Computed values

crystal  system  theory  result
Si-terminated TaSi$_2$(10-12) with one Ta atom 3.3 Å below the surface replaced by Ga  -  rev-vdW-DF2  Ga height above the topmost atoms of the clean surface -3.22 Å; off-center displacement of Ga 0.45 Å; d$_{min}$(Ga–Si) 2.53 Å; d$_{min}$(Ga–Ta) 2.89 Å; Bader net atomic charge Q(Ga) 0.19 e; largest shift in a host atom's position 0.25 Å
Ga in place of one Cu atom 3.6 Å below the Cu(100) surface  -  rev-vdW-DF2  Ga height above the topmost atoms of the clean surface -3.52 Å; off-center displacement of Ga 0.03 Å; d$_{min}$(Ga–Cu) 2.56 Å; Bader net atomic charge Q(Ga) 0.26 e; largest shift in a host atom's position 0.06 Å
stepped Ru(10-15) with one Ru atom at a depth of 2.3 Å replaced by Ga  -  rev-vdW-DF2  Ga height above the topmost atoms of the clean surface -2.36 Å; off-center displacement of Ga 0.07 Å; d$_{min}$(Ga–Ru) 2.57 Å; Bader net atomic charge Q(Ga) 0.50 e; largest shift in a host atom's position 0.09 Å
gallium substituted for one titanium atom lying 4.2 Å beneath the aluminum-terminated (110) surface of gamma TiAl  (hkl) based on the 4-atom cell  rev-vdW-DF2  Ga height above the topmost atoms of the clean surface -4.15 Å; off-center displacement of Ga 0.01 Å; d$_{min}$(Ga–Ti) 2.69 Å; d$_{min}$(Ga–Al) 2.86 Å; Bader net atomic charge Q(Ga) -0.88 e; largest shift in a host atom's position 0.12 Å
Si-terminated CoSi$_2$(111) with one Co atom 0.7 Å below the surface replaced by Ga  relaxed Ga position: off-site  rev-vdW-DF2  Ga height above the topmost atoms of the clean surface 0.41 Å; off-center displacement of Ga 1.10 Å; d$_{min}$(Ga–Si) 2.42 Å; Bader net atomic charge Q(Ga) 0.05 e; largest shift in a host atom's position 0.26 Å